{"compound": "electron-induced dipolar dissociation of gaseous LaOBr into O⁻ and LaBr⁺", "method": "ωB97M-V//ωB97X-D3(BJ)", "remark": "not checked against measurements", "thermodynamic energy threshold E_thr at 0 K [eV]": 11.82}
{"compound": "the gas-phase reaction MoCpMe(CO)3 + H2 → MoHMe(CO)3 + CpH", "method": "PBE0-D3(BJ)", "remark": "not checked against measurements; the saddle lies below the separated products; oxidative addition wasn't searched", "one-step enthalpic barrier at 298 K, measured from the isolated reactants [kJ/mol]": 231.4, "entropy of activation at 298 K and 1 bar (elementary step, from separated reactants) [J/(mol K)]": -100}
{"compound": "gaseous AsMe2(SMe)", "system": "name: (methanethiolato)dimethylarsine", "method": "binary-encounter-Bethe (BEB) theory on Hartree-Fock orbitals with an ωB97M-V threshold", "remark": "not checked against measurements", "Maxwell-averaged electron ionisation rate coefficient ⟨σv⟩ at Te = 2 eV [m³/s]": 7.6e-16, "Maxwell-averaged electron ionisation rate coefficient ⟨σv⟩ at Te = 3 eV [m³/s]": 5e-15, "Maxwell-averaged electron ionisation rate coefficient ⟨σv⟩ at Te = 5 eV [m³/s]": 2.8e-14, "Maxwell-averaged electron ionisation rate coefficient ⟨σv⟩ at Te = 10 eV [m³/s]": 1.3e-13}
{"compound": "surface-hydroxylated m-HfO₂(1̄11) (2.3 OH_t and 2.3 OH_br per nm²)", "system": "surface O atom (bonded to 2 Hf, and to Hf of the adsorbate; 0.7 Å below the adsorbate-free surface's top heavy atom) beside the adsorbed product of the step O-H* + O-Hf(NEt2)3* → (O)2Hf(NEt2)2* + HNEt2 (earlier: Hf(NEt2)4 binds at O-H and loses NEt2 as HNEt2), coverage 0.76 per nm²", "method": "PBEsol ΔSCF on r2SCAN+rVV10 geometries", "remark": "its lab check passed, but had no case like this; the product may have lower forms", "BE(O 1s) relative to E_vac of the surface prior to adsorption (single-line experimental calibration) [eV]": 534.94, "O 1s chemical shift referenced to the substrate's own O 1s line [eV]": -0.41}
{"compound": "Ge₂Hf₃", "space_group": "P4/mbm", "system": "r2SCAN structure", "method": "r2SCAN + SOC", "vF (Fermi-surface average) [×10⁵ m/s]": 3.80}
{"compound": "amorphous SiO2 with 4.1 OH per nm²", "system": "(cyclopentadienyl)trimethoxohafnium adsorbed on a full inhibitor layer of acetic acid (bound by AcOH + OH* → C2H3O2* + H2O; 3.4 per nm²), less one molecule per cell,, 1.45 nm² cell", "method": "transition-state theory on ωB97M-V//r2SCAN+rVV10", "remark": "not checked against measurements; one patch of a glass that a learned potential made; the slab has a lower form; with estimated vibrations", "Arrhenius desorption activation energy of the intact molecule at 250 °C [eV]": 1.24, "common logarithm of k_des in s⁻¹ for the molecularly adsorbed species leaving intact at 150 °C": 7.0, "common logarithm of k_des in s⁻¹ for the molecularly adsorbed species leaving intact at 250 °C": 9.9, "common logarithm of k_des in s⁻¹ for the molecularly adsorbed species leaving intact at 350 °C": 11.8}
{"compound": "adsorbate-free Rh (111) facet", "system": "surface Rh atom (bonded to 9 Rh, and to N of the adsorbate; 0.3 Å above the adsorbate-free surface's top heavy atom; one of 4 alike) beside reacted Ta(NMe2)5 (split into C8H24N4Ta (on Rh) and C2H6N (on Rh)), coverage 1.01 per nm²", "method": "r2SCAN ΔSCF on r2SCAN+rVV10 geometries", "remark": "its lab check passed, but had no case like this; other products may be lower", "Rh 3d5/2 core-electron binding energy (CEBE) from EF on a scale anchored to one measured line [eV]": 307.11, "Rh 3d5/2 chemical shift referenced to the substrate's own Rh 3d5/2 line [eV]": -0.11, "Rh 3d5/2 BE shift from the substrate line (initial-state part only) [eV]": -0.28, "ΔBE_final(Rh 3d5/2) vs. substrate peak [eV]": 0.17}
{"compound": "CH₃CH₂OH* dissociation to CH₂CH₂OH* + H* at the (111) surface of nickel", "method": "harmonic transition-state theory on rev-vdW-DF2", "remark": "this method missed its lab check on barriers", "log10 of the forward rate coefficient in s⁻¹ at 200 °C": 5.1, "log10 of the forward rate coefficient in s⁻¹ at 300 °C": 6.3, "log10 of the forward rate coefficient in s⁻¹ at 400 °C": 7.1, "log10 of the reverse rate coefficient in s⁻¹ per surface site at 300 °C, for unit coverages of the reacting species": 7.6, "log10 of the reactive sticking coefficient at 300 °C": -4.6}
{"compound": "monoclinic O₂Zr", "space_group": "P2₁/c", "system": "interstitial Ni atom (Niᵢ)", "method": "DD-RSH-CAM", "remark": "a lower state may be missing; a further charge may be stable; this method missed its lab check", "lowest stable charge state q [e]": 0.00}
{"compound": "Ni₂Si", "space_group": "Pnma", "system": "interstitial P atom (Pᵢ)", "method": "r2SCAN + defect scattering theory", "remark": "not checked against measurements; may not be converged with the cell's size; a host atom left its site as it relaxed", "orientationally averaged specific residual resistivity (dilute limit) [μΩ cm per at.%]": 32.2, "specific residual resistivity along the a axis (dilute limit) [μΩ cm per at.%]": 31.0, "b-axis residual resistivity per atomic percent in the dilute limit [μΩ cm per at.%]": 28.3, "dilute-limit defect resistivity per at.% for current along c [μΩ cm per at.%]": 37.4}
{"compound": "decomposition of surface-bound SiCl₂CH₂CHCH₂ to surface-bound CH₂CHCH₂ and SiCl₂ on silicon-terminated CoSi₂(111)", "method": "harmonic transition-state theory on rev-vdW-DF2", "remark": "this method missed its lab check on barriers", "log10 of the forward rate coefficient in s⁻¹ at 200 °C": 7.2, "log10 of the forward rate coefficient in s⁻¹ at 300 °C": 8.4, "log10 of the forward rate coefficient in s⁻¹ at 400 °C": 9.3, "log10 of the reverse rate coefficient in s⁻¹ per surface site at 300 °C, for unit coverages of the reacting species": 9.7}
{"compound": "gas-phase dissociative ionization e⁻ + Hf(NEt2)2 → Hf(NEt2) + NEt2⁺ (rearranged) + 2 e⁻", "method": "PBE0-D3(BJ)//ωB97X-D3(BJ)", "remark": "not checked against measurements", "thermodynamic energy threshold E_thr at 0 K [eV]": 8.79}
{"compound": "OH- and H-passivated Si(100)-2×1 (one of each per dimer, OH lining one side of the row and H the other)", "system": "surface O atom (bonded to Si; accepting an H bond from N, accepting an H bond from O; level with the adsorbate-free surface's top heavy atom) beside reacted Sn(NMe2)4 (split into C6H19N3Sn (with H from the slab, on Si) and C2H6N (on Si)), coverage 0.85 per nm²", "method": "r2SCAN on r2SCAN+rVV10 geometries", "remark": "other products may be lower", "Bader charge on O in the ground state [e]": -1.51, "Bader atomic charge q(O) in the core-hole final state, hole charge counted [e]": -0.89}
{"compound": "anatase-type TiO₂ containing 1 oxygen vacancy and 2 Ti-site B for every 12 formula units", "system": "lowest arrangement found, stress-free, space group P1, the ideal anatase cell's axes a ≤ b, single domain at 0 K and fixed strain", "method": "DFT-PBEsol", "remark": "the same calculation in r2SCAN+rVV10 missed its lab check; the cell is polar, so this may be a frozen ferroelectric's response", "mean static dielectric constant ε0": 31.7, "εs along a": 36.4, "static dielectric constant along b": 37.1, "static εr along c": 21.7}
{"compound": "bare (0001) face of ruthenium", "system": "reaction Ru(EtCp)(NC4H4) → C11H12NRu* + H* (by C-H scission; Ru(EtCp)(NC4H4) = (ethylcyclopentadienyl)(pyrrolyl)ruthenium) at a full inhibitor layer of acetylacetone (enol) (bound by Hacac → C5H7O2* + ½ H2; 2.5 per nm²), 1.57 nm² cell", "method": "optB88-vdW//r2SCAN+rVV10", "remark": "not checked against measurements; a spectator ligand has slipped on or left its metal; other bonds change too; the inhibitors move aside, over an unknown barrier", "reaction energy from the separated reactants to the adsorbed products [eV]": 0.57}
{"compound": "rutile TiO2 with 1 Si for Ti in 16 formula units", "system": "stress-free, space group Fmmm", "method": "HSE06 on r2SCAN+rVV10 geometries", "remark": "not checked against measurements", "calculated Eg [eV]": 3.32}